one HF molecule on free-standing graphene with a six-atom hole (one ring) whose 6 rim atoms are replaced by O, in its physisorption well by r2SCAN+rVV10 -> distance between the center of mass and the sheet midplane 1.94 Å, in-plane separation between the molecular center of mass (COM) and the center of the defect 0.91 Å, angle between the line from the molecule's F to its H and the normal that points away from the sheet 153 degrees, net charge of the molecule from Bader analysis -0.02 e, nearest H–O distance (H in the molecule, O in the sheet) 1.88 Å, F-H bond length in the molecule 0.939 Å
isolated CH4 molecule on defect-free, free-standing hexagonal bilayer SiO2, in its well within the opening by r2SCAN+rVV10 -> distance between the center of mass and the sheet midplane 0.23 Å, net charge of the molecule from Bader analysis -0.01 e, nearest H–O distance (H in the molecule, O in the sheet) 2.31 Å, nearest H–Si distance (H in the molecule, Si in the sheet) 2.68 Å, longest C-H bond length in the molecule 1.089 Å, guest-induced pore widening (mean lateral shift of the nearest atoms away from the guest) 0.04 Å
one NH3 molecule on free-standing monolayer h-BN with a six-atom hole (one ring) whose 6 rim atoms each carry one H, in its physisorption well by r2SCAN+rVV10 (remark: the molecule can also react with the sheet) -> distance between the center of mass and the sheet midplane 2.12 Å, in-plane separation between the molecular center of mass (COM) and the center of the defect 0.04 Å, angle between the line from the molecule's N to the mean of its H and the normal that points away from the sheet 4 degrees, net charge of the molecule from Bader analysis 0.01 e, shortest distance from the molecule's H to the sheet's H 2.53 Å, nearest N–H distance (N in the molecule, H in the sheet) 2.74 Å